DFT results

Formula, Space group, Case, Method, Result
MnRuP₄, "P2/m, #10", -, GGA-PBEsol, electronic DOS in a window of about ±0.2 eV centered on the Fermi energy 0.426 states/eV per atom; spin polarisation near the Fermi level -64.48 %; G_Hill 129.7 GPa; polycrystalline Young's modulus (Hill) 315.0 GPa; largest atomic spin magnetic moment 0.917 μ_B; νH 0.215
LaRu₂SiAs, "I4mm, #107", under biaxial strain of -1% in the (001) plane, HISS, electronic DOS in a window of about ±0.2 eV centered on the Fermi energy 0.319 states/eV per atom; strain energy 3.995 meV/atom; half-trace of the in-plane stress tensor (compression negative) -3.590 GPa
Fe₄Pt₅, "I4/mmm, #139", -, r2SCAN+rVV10, electronic DOS in a window of about ±0.2 eV centered on the Fermi energy 0.820 states/eV per atom; spin polarisation near the Fermi level -55.36 %; largest atomic spin magnetic moment 3.324 μ_B
Cu6AlGe, P-6m2, -, DFT-LDA, electronic DOS in a window of about ±0.2 eV centered on the Fermi energy 0.312 states/eV per atom
FeAl₂Si, "P6₃/mmc, #194", -, r²SCAN, electronic DOS in a window of about ±0.2 eV centered on the Fermi energy 0.300 states/eV per atom
gray As, R-3m, -1% uniaxial strain along [11-20], rVV10, electronic DOS in a window of about ±0.2 eV centered on the Fermi energy 0.117 states/eV per atom; strain energy 0.540 meV/atom; uniaxial normal stress (compression negative) -0.730 GPa
Ti₂SiGe₃, "Amm2, #38", constrained to the Mo₂SiGe₃ lattice, GGA-PBEsol, electronic DOS in a window of about ±0.2 eV centered on the Fermi energy 0.809 states/eV per atom; direction-averaged Drude plasma frequency 5.712 eV; directionally averaged resistivity–mean free path product 7.939 10⁻¹⁶ Ω m²
RuPdP, "F4̄3m, #216", -, HSE12, electronic DOS in a window of about ±0.2 eV centered on the Fermi energy 0.280 states/eV per atom; Fermi-surface average of vF 9.867 10⁵ m/s
Ga₄N₃As, "Pmm2, #25", -, r²SCAN, electronic DOS in a window of about ±0.2 eV centered on the Fermi energy 0.065 states/eV per atom
MgAuZn2, I4/mmm, -, BEEF-vdW, electronic DOS in a window of about ±0.2 eV centered on the Fermi energy 0.285 states/eV per atom; Fermi-surface average of vF 9.704 10⁵ m/s
FeNi₃Al₄, "P4/mmm, #123", under biaxial strain of +2.4% in the (100) plane, r²SCAN, electronic DOS in a window of about ±0.2 eV centered on the Fermi energy 0.578 states/eV per atom; strain energy 11.17 meV/atom; half-trace of the in-plane stress tensor (compression negative) 6.101 GPa
La3Hg2, I4/mmm, -, r²SCAN, electronic DOS in a window of about ±0.2 eV centered on the Fermi energy 1.293 states/eV per atom
Nb2Cr3Mo, R-3m, "+1% biaxial strain in the (0001) plane, other dimensions held", AM05, electronic DOS in a window of about ±0.2 eV centered on the Fermi energy 1.237 states/eV per atom
HfSeTe, "P3m1, #156", at a pressure of 1.5 GPa, LDA (VWN), electronic DOS in a window of about ±0.2 eV centered on the Fermi energy 0.226 states/eV per atom; Fermi-surface average of vF 3.796 10⁵ m/s
MgZrPtAg, "F4̄3m, #216", -, r2SCAN+SOC, electronic DOS in a window of about ±0.2 eV centered on the Fermi energy 0.633 states/eV per atom; Fermi-surface average of vF 4.165 10⁵ m/s
Y₃Zn₂Ga, "P3̄m1, #164", -, HSE, electronic DOS in a window of about ±0.2 eV centered on the Fermi energy 0.590 states/eV per atom